DFT results

## cesium cadmium orthophosphate (space group #4)
r2SCAN meta-GGA results
average electron effective mass: 0.51 m0